Calculated properties

r2SCAN+U gives MnW3O12 in P-1 a volume of 12.7 Å^3/atom.
r²SCAN gives RbSc2Ti3N6 in P3m1 a bulk elastic modulus of 187 GPa.
DD-RSH-CAM with spin-orbit coupling predicts that Lu7GeNb7WO32 in P2 has a calculated Eg of 3.11 eV.
HSE06 predicts that BiTaO5 in Cc has a calculated Eg of 2.12 eV.
r²SCAN gives Co3IrSb4S4 in R3 a formation enthalpy of -0.40 eV/atom.
the study of doping limits (r2SCAN+rVV10, against HSE06's band edges) predicts that Li2CdSnSe4 in I-42m has an E_pin(p-type) − E_VBM of 0.75 eV, an EC − EF at the n-type doping limit of 0.31 eV and a doping limit (lesser of n-type and p-type) of 0.31 eV.
r²SCAN gives Li3Mg22ZrGe13 in R3 a volume of 21.4 Å^3/atom.
r2SCAN+rVV10 gives full-Heusler Ru2TaGa a bulk elastic modulus of 270 GPa.